| formula | system | method | remark | ¹⁷O C_Q [MHz] | electric field gradient asymmetry parameter |
|---|---|---|---|---|---|
| InGaZnO$_4$ in the amorphous state | O atom (bonded to 1 In, 1 Ga and 2 Zn; to 1 In, 1 Ga and 1 Zn without the defect; 2.60 Å from the defect) at interstitial H (charge -1; as a hydroxyl; nearest metals Ga at 2.4 Å, In at 2.5 Å, In at 2.7 Å, In at 2.9 Å and In at 3.1 Å) | r2SCAN | such values missed their lab check; a learned potential made the glass; metals trap two of the electrons, and in HSE06 such forms are almost never as stable as charge +1; includes a lasting rearrangement of the glass | 3.95 | 0.61 |